First-principles data

r2SCAN gives WCo3 (Pmmn) a largest on-site spin moment (sphere-integrated) of 1.50 μ_B.